{"compound": "WMo₃Te₂Se₆", "space_group": "P3m1", "method": "r²SCAN + SOC", "remark": "The undoped crystal's own electrons and holes change the coefficient by 10 μV/K or more up to 10¹⁸ per cm³ at 600 K and up to 10²⁰ at 900 K, and the second set's often at heavier doping and lower temperature too. Those values, of which some even have their sign reversed, hang on the gap, and on giving electrons and holes the same relaxation time. r2SCAN usually makes a gap too narrow. HSE06 gives these bands a gap of 0.83 eV", "intrinsic Scc(300 K) [uV/K]": -1540, "intrinsic Scc(600 K) [uV/K]": -862}
{"compound": "Hf₂ON₂", "space_group": "P1", "system": "antisite nitrogen on the oxygen sublattice, under growth conditions most conducive to the defect, on the 1a site at (0.24, 0.78, 0.74)", "method": "r²SCAN with HSE06 band edges", "remark": "further charges may be stable", "defect formation energy E^f for a mid-gap Fermi level [eV]": 0.23}
{"compound": "rhombohedral BaTiO₃(112̄0)/BiScO₃(010)", "method": "r²SCAN+rVV10", "interface dipole [eV]": 0.05}
{"compound": "MoNiAsO", "space_group": "Pmmn", "method": "HSE", "computed VBM–CBM gap [eV]": 0.00}